gaseous B(CH2tBu)Cl2 (name: dichloro(neopentyl)borane) was studied in ωB97M-V//ωB97X-D3(BJ) (remark: not checked against measurements), where its adiabatic electron affinity equals 0.08 eV and its anion vertical detachment energy equals 1.09 eV.
Within PBEsol on HSE06 geometries, the F–Ge complex (F_O–Ge_Si) in alpha-quartz silica in P3221 (charge 0, spin 1/2, about C1 symmetry, nucleus: Ge with 3 O at 1.75 to 1.77 Å, part of the defect and with the most spin) (remark: the isotropic part lacks core polarization) is found to have an isotropic ⁷³Ge hyperfine coupling a of -678 MHz and an axial ⁷³Ge hyperfine coupling b (A∥ = a + 2b) of -18.8 MHz.
The reaction Al(CH3)* + F* + CH4(g) → Al(CH3)2* + HF(g) at a top Al atom (originally bonded to 5 F) on amorphous AlF3 (1.39 nm² cell) was studied in RPBE//r2SCAN+rVV10 (remark: not checked against measurements; a state may be metastable; one site of one small amorphous model), where its reaction energy of the ligand's uptake equals 3.14 eV.
a pair of neutral Co and Lu atoms in vacuum (lowest-lying state found, central collision (b = 0), energy in the centre-of-mass frame) was studied in scalar-relativistic PBE0 (remark: not checked against measurements), where its distance of closest approach (at 1000 eV) equals 0.633 Å and its distance of closest approach (at 3000 eV) equals 0.4604 Å.